Simulation summary

vanadium gallium carbide V4Ga2C3 (space group P63/mmc)
functional: r²SCAN
heat of formation: -0.5 eV/atom

CsTlZnB2O5 (space group P-1)
functional: r²SCAN
heat of formation: -2.1 eV/atom

Ni24Ge7S6 (space group P1)
functional: r²SCAN+rVV10
heat of formation: -0.3 eV/atom

calcium aluminum selenide CaAl2Se4 (space group P-3m1)
functional: r²SCAN+rVV10
heat of formation: -1.3 eV/atom

cesium yttrium copper phosphide Cs2YCuP2 (space group P-4m2)
functional: r²SCAN+rVV10
heat of formation: -0.8 eV/atom

HfZr3Sn4O12 (space group Pc)
functional: r²SCAN
heat of formation: -2.8 eV/atom

Sr2Ca5Cd2Se3S6 (space group P-3m1)
functional: r²SCAN+rVV10
heat of formation: -2.1 eV/atom

scandium boride ScB4 (space group P4/mbm)
functional: r²SCAN
heat of formation: -0.5 eV/atom

CoIr2Pd intermetallic (space group R3m)
functional: r²SCAN
heat of formation: 0.1 eV/atom

Ca4SiN4 (space group P-1)
functional: r²SCAN
heat of formation: -1.2 eV/atom

ZrNbNi6 intermetallic (space group Pmm2)
functional: r²SCAN
heat of formation: -0.3 eV/atom

NiPd4 intermetallic (space group I4/m)
functional: r²SCAN
heat of formation: 0.0 eV/atom

SiS2 (space group Pna21)
functional: r²SCAN+rVV10
heat of formation: -0.7 eV/atom
experiment: SiS2 (Ibam): formation enthalpy -250.6 kJ/mol (298 K)

Sr2Ti2Sb2OF2 (space group I4/mmm)
functional: r²SCAN
heat of formation: -2.5 eV/atom

Cu5ZnRuV6O23 (space group P21)
functional: r²SCAN+U+rVV10
heat of formation: -1.7 eV/atom

cesium actinium oxide CsAcO2 (space group P4/nmm)
functional: r²SCAN+rVV10
heat of formation: -2.7 eV/atom

copper tin iodide CuSnI3 (space group R-3)
functional: HSE06+D3
heat of formation: -0.4 eV/atom

MgTi3CN3 (space group Pm-3m)
functional: r²SCAN
heat of formation: -1.5 eV/atom

LaAgPb2 intermetallic (space group P4/mmm)
functional: r²SCAN
heat of formation: -0.4 eV/atom

ScB3C3 (space group P63/mcm)
functional: r²SCAN
heat of formation: -0.4 eV/atom

magnesium zinc gallium selenide Mg8Zn3GaSe12 (space group Cm)
functional: HSEsol
heat of formation: -1.2 eV/atom

calcium nickel boride CaNi4B (space group P6/mmm)
functional: GGA-PBEsol
heat of formation: -0.3 eV/atom

ordered TiFe2Ge0.5Si0.5 (space group P4/mmm)
functional: GGA-PBEsol
heat of formation: -0.7 eV/atom

ordered CsPt2Ge1.5Si0.5 (space group Pnma)
functional: r²SCAN
heat of formation: -0.5 eV/atom

TlCu16B15S32 (space group P-4)
functional: r²SCANh
heat of formation: -0.4 eV/atom

Ba3Sc2O5F2 (space group I4mm)
functional: HSE06
heat of formation: -3.4 eV/atom

Sc2Mn3Al9 intermetallic (space group Cmcm)
functional: r²SCAN
heat of formation: -0.3 eV/atom

sodium yttrium oxide NaY2O2 (space group I4/mmm)
functional: r²SCAN+rVV10
heat of formation: -2.5 eV/atom

platinum gallium germanide Pt2GaGe (space group P21/c)
functional: r²SCAN
heat of formation: -0.6 eV/atom

CaAg2(CO3)2 (space group R-3)
functional: r²SCAN
heat of formation: -1.5 eV/atom

ScAu2Zn intermetallic (space group Fm-3m)
functional: r²SCAN
heat of formation: -0.6 eV/atom

Ag2ScInS4 (space group I-4)
functional: r²SCAN+rVV10
heat of formation: -0.9 eV/atom